Calculated properties

Q: What does scalar-relativistic r2SCAN give for an isolated neutral Pd–Ta atom pair (lowest-energy state found, μ > 0 for Ta(δ+) polarity)?
A: The electric dipole moment at an internuclear distance of 0.4 Å is -0.73 D, the electric dipole moment at an internuclear distance of 0.45 Å is 0.52 D, the electric dipole moment at an internuclear distance of 0.5 Å is 1.20 D, the electric dipole moment at an internuclear distance of 0.6 Å is 2.98 D, the electric dipole moment at an internuclear distance of 0.7 Å is -0.23 D and the electric dipole moment at an internuclear distance of 0.8 Å is 2.62 D.

Q: What does scalar-relativistic r2SCAN give for an isolated neutral Al–Rh atom pair (lowest-energy state found, μ > 0 for Rh(δ+) polarity)?
A: The electric dipole moment at an internuclear distance of 0.2 Å is -1.41 D, the electric dipole moment at an internuclear distance of 0.25 Å is -2.40 D, the electric dipole moment at an internuclear distance of 0.3 Å is -3.17 D, the electric dipole moment at an internuclear distance of 0.35 Å is -3.89 D, the electric dipole moment at an internuclear distance of 0.4 Å is 0.00 D and the electric dipole moment at an internuclear distance of 0.45 Å is 0.50 D.

Q: What does PBE0-D3(BJ) give for gaseous [GaCl2(OH)]2?
A: The permanent dipole moment is 0.00 D, the ε_HOMO is -9.32 eV, the computed H-L gap is 7.51 eV, the E_ZPE is 93.0 kJ/mol, the S⦵(298 K) is 466 J/(mol K) and the harmonic IR peak position of the most intense band is 930 cm⁻¹.

Task: estimate the scalar-relativistic r2SCAN result for an isolated neutral Sb–Ba atom pair (lowest-energy state found, μ > 0 for Ba(δ+) polarity).
Answer: electric dipole moment at an internuclear distance of 0.35 Å 1.13 D, electric dipole moment at an internuclear distance of 0.4 Å 1.12 D, electric dipole moment at an internuclear distance of 0.45 Å 0.69 D, electric dipole moment at an internuclear distance of 0.5 Å -0.32 D, electric dipole moment at an internuclear distance of 0.6 Å 1.49 D and electric dipole moment at an internuclear distance of 0.7 Å 0.08 D

Task: estimate the scalar-relativistic r2SCAN result for an isolated neutral Sc–Tc atom pair (lowest-energy state found, μ > 0 for Tc(δ+) polarity).
Answer: electric dipole moment at an internuclear distance of 0.6 Å -4.08 D, electric dipole moment at an internuclear distance of 0.7 Å -2.83 D, electric dipole moment at an internuclear distance of 0.8 Å -1.60 D, electric dipole moment at an internuclear distance of 0.9 Å 0.45 D, electric dipole moment at an internuclear distance of 1 Å 1.27 D and electric dipole moment at an internuclear distance of 1.1 Å 1.04 D

Q: What does scalar-relativistic r2SCAN give for an isolated neutral He–Lu atom pair (lowest-energy state found, μ > 0 for Lu(δ+) polarity)?
A: The electric dipole moment at an internuclear distance of 0.35 Å is 0.23 D, the electric dipole moment at an internuclear distance of 0.4 Å is 0.36 D, the electric dipole moment at an internuclear distance of 0.45 Å is 0.49 D, the electric dipole moment at an internuclear distance of 0.5 Å is 0.58 D, the electric dipole moment at an internuclear distance of 0.6 Å is 1.00 D and the electric dipole moment at an internuclear distance of 0.7 Å is 1.37 D.

Task: estimate the PBE0-D3(BJ) result for gaseous [In(vinyl)3]2.
Answer: permanent dipole moment 0.00 D, ε_HOMO -7.08 eV, computed H-L gap 5.87 eV, E_ZPE 657.8 kJ/mol, S⦵(298 K) 648 J/(mol K) and harmonic IR peak position of the most intense band 462 cm⁻¹

Q: What does PBE0-D3(BJ) give for gaseous Mo(NtBu)2(StBu)2?
A: The permanent dipole moment is 1.69 D, the ε_HOMO is -6.13 eV, the computed H-L gap is 4.66 eV, the E_ZPE is 1315.7 kJ/mol, the S⦵(298 K) is 770 J/(mol K) and the harmonic IR peak position of the most intense band is 1267 cm⁻¹.

Q: What does ωB97M-V without VV10//ωB97X-D3(BJ) give for gaseous TaBr4 (name: tantalum tetrabromide)?
A: The total dipole moment is 0.00 D.

Task: estimate the PBE0-D3(BJ) result for gaseous YCp2(OSiMe3).
Answer: permanent dipole moment 1.20 D, ε_HOMO -6.44 eV, computed H-L gap 5.11 eV, E_ZPE 740.2 kJ/mol, S⦵(298 K) 613 J/(mol K) and harmonic IR peak position of the most intense band 995 cm⁻¹

Q: What does ωB97M-V without VV10//ωB97X-D3(BJ) give for gaseous La(SiH3)Cl2 (name: dichloro(silyl)lanthanum)?
A: The total dipole moment is 4.85 D.

Task: estimate the scalar-relativistic r2SCAN result for an isolated neutral He–Kr atom pair (lowest-energy state found, μ > 0 for Kr(δ+) polarity).
Answer: electric dipole moment at an internuclear distance of 0.07 Å 1.02 D, electric dipole moment at an internuclear distance of 0.1 Å 0.49 D, electric dipole moment at an internuclear distance of 0.125 Å 1.67 D, electric dipole moment at an internuclear distance of 0.15 Å 2.90 D, electric dipole moment at an internuclear distance of 0.2 Å 3.24 D and electric dipole moment at an internuclear distance of 0.25 Å 3.15 D

Task: estimate the rev-vdW-DF2 result for gaseous C10H24Cl2N6Si (SMILES CN(C)C(=N[Si](Cl)(Cl)N=C(N(C)C)N(C)C)N(C)C) (from the crystal with space group P21/c, 4 formula units per primitive cell, hypothetical packing copied from the Ge analogue).
Answer: total dipole moment 4.04 D, mean distance between bonded silicon and chlorine atoms 2.105 Å and mean distance between bonded silicon and nitrogen atoms 1.674 Å

Task: estimate the scalar-relativistic r2SCAN result for an isolated pair of neutral Ru and Os atoms (lowest electronic state found, positive if the Os end is positive).
Answer: electric dipole moment at an internuclear distance of 1.5 Å 0.07 D, electric dipole moment at an internuclear distance of 1.6 Å 0.26 D, electric dipole moment at an internuclear distance of 1.8 Å 0.18 D and electric dipole moment at an internuclear distance of 2 Å -0.49 D

Task: estimate the PBE0-D3(BJ) result for gaseous Ga(vinyl)Cl2.
Answer: permanent dipole moment 3.02 D, ε_HOMO -8.79 eV, computed H-L gap 6.89 eV, E_ZPE 117.5 kJ/mol, S⦵(298 K) 362 J/(mol K) and harmonic IR peak position of the most intense band 436 cm⁻¹

Task: estimate the ωB97M-V without VV10//ωB97X-D3(BJ) result for gaseous NbH3 (name: niobium trihydride) (remark: a structure keeps a stray imaginary mode).
Answer: total dipole moment 0.12 D

Task: estimate the PBE0-D3(BJ) result for gaseous TeMe(OMe).
Answer: permanent dipole moment 1.72 D, ε_HOMO -5.93 eV, computed H-L gap 4.56 eV, E_ZPE 204.6 kJ/mol, S⦵(298 K) 350 J/(mol K) and harmonic IR peak position of the most intense band 1084 cm⁻¹

Q: What does scalar-relativistic r2SCAN give for an isolated neutral Al–Ba atom pair (lowest-energy state found, μ > 0 for Ba(δ+) polarity)?
A: The electric dipole moment at an internuclear distance of 1.2 Å is 4.79 D, the electric dipole moment at an internuclear distance of 1.3 Å is 4.63 D, the electric dipole moment at an internuclear distance of 1.4 Å is 4.99 D, the electric dipole moment at an internuclear distance of 1.5 Å is 5.41 D, the electric dipole moment at an internuclear distance of 1.6 Å is 5.81 D and the electric dipole moment at an internuclear distance of 1.8 Å is 6.39 D.

Q: What does scalar-relativistic r2SCAN give for an isolated neutral Ni–Zn atom pair (lowest-energy state found, μ > 0 for Zn(δ+) polarity)?
A: The electric dipole moment at an internuclear distance of 1.2 Å is -0.48 D, the electric dipole moment at an internuclear distance of 1.3 Å is -0.88 D, the electric dipole moment at an internuclear distance of 1.4 Å is -1.08 D, the electric dipole moment at an internuclear distance of 1.5 Å is -0.93 D, the electric dipole moment at an internuclear distance of 1.6 Å is -0.82 D and the electric dipole moment at an internuclear distance of 1.8 Å is 0.13 D.

Q: What does PBE0-D3(BJ) give for gaseous Ga(NEt2)?
A: The permanent dipole moment is 1.01 D, the ε_HOMO is -5.95 eV, the computed H-L gap is 5.00 eV, the E_ZPE is 361.1 kJ/mol, the S⦵(298 K) is 369 J/(mol K) and the harmonic IR peak position of the most intense band is 2953 cm⁻¹.

Task: estimate the ωB97M-V without VV10//ωB97X-D3(BJ) result for gaseous Cu(acac)(N2) (name: (acetylacetonato)(dinitrogen)copper).
Answer: total dipole moment 0.28 D

Q: What does ωB97M-V without VV10//ωB97X-D3(BJ) give for gaseous NHCl (name: chlorohydridonitrogen)?
A: The total dipole moment is 1.43 D.

Task: estimate the PBE0-D3(BJ) result for gaseous TeH(OH).
Answer: permanent dipole moment 1.42 D, ε_HOMO -6.46 eV, computed H-L gap 4.57 eV, E_ZPE 52.3 kJ/mol, S⦵(298 K) 272 J/(mol K) and harmonic IR peak position of the most intense band 3883 cm⁻¹

Task: estimate the ωB97X-D3(BJ) result for gaseous MoO(SiH3O)(SiH3)I2.
Answer: permanent dipole moment 1.96 D

Q: What does ωB97X-D3(BJ) give for gaseous MoO(CH3O)Cl3?
A: The permanent dipole moment is 3.75 D.

Task: estimate the ωB97X-D3(BJ) result for gaseous Al(SiClF2)Cl2.
Answer: permanent dipole moment 0.65 D

Q: What does PBE0-D3(BJ) give for gaseous ZrF4(SMe2)?
A: The permanent dipole moment is 4.87 D, the ε_HOMO is -7.91 eV, the computed H-L gap is 7.10 eV, the E_ZPE is 224.8 kJ/mol, the S⦵(298 K) is 464 J/(mol K) and the harmonic IR peak position of the most intense band is 652 cm⁻¹.

Task: estimate the ωB97M-V without VV10//ωB97X-D3(BJ) result for gaseous Sr(O2CH) (name: (formato)strontium).
Answer: total dipole moment 1.40 D

Task: estimate the scalar-relativistic r2SCAN result for an isolated pair of neutral Ta and W atoms (lowest electronic state found, positive if the W end is positive).
Answer: electric dipole moment at an internuclear distance of 1.6 Å -0.69 D, electric dipole moment at an internuclear distance of 1.8 Å -0.49 D and electric dipole moment at an internuclear distance of 2 Å -0.59 D

Task: estimate the ωB97M-V without VV10//ωB97X-D3(BJ) result for gaseous ZrCl3(OCH2CF3) (name: trichloro(2,2,2-trifluoroethoxo)zirconium).
Answer: total dipole moment 2.60 D

Q: What does ωB97M-V without VV10//ωB97X-D3(BJ) give for gaseous [InI3]2 (name: indium triiodide dimer)?
A: The total dipole moment is 0.82 D.

Q: What does scalar-relativistic r2SCAN give for an isolated neutral Na–As atom pair (lowest-energy state found, μ > 0 for As(δ+) polarity)?
A: The electric dipole moment at an internuclear distance of 1.1 Å is -5.02 D, the electric dipole moment at an internuclear distance of 1.2 Å is -5.11 D, the electric dipole moment at an internuclear distance of 1.3 Å is -5.15 D, the electric dipole moment at an internuclear distance of 1.4 Å is -5.17 D, the electric dipole moment at an internuclear distance of 1.5 Å is -5.20 D and the electric dipole moment at an internuclear distance of 1.6 Å is -4.47 D.